Simulation summary

| formula | case | theory | remark | initial-state indium 1s core-electron binding energy minus its mean value in the film without defects [eV] | initial-state contribution to the In 1s binding energy shift, referenced to the same atom with no defect present [eV] |
|---|---|---|---|---|---|
| amorphous InGaZnO₄ quenched at 270 K/ps | In atom (bonded to 5 O; 3.62 Å from the defect) at an O vacancy (charge +2; the missing O was bonded to 1 In, 1 Ga and 1 Zn; nearest metals Ga at 1.7 Å, Zn at 2.4 Å, In at 2.9 Å, Zn at 3.1 Å and In at 3.6 Å) | DFT-r2SCAN | not checked against measurements; a learned potential made the glass; the structure isn't a minimum in HSE06; without the cell's charged background, about 0.2 eV higher per unit of positive charge; with the core hole its sign may differ | 0.39 | -0.01 |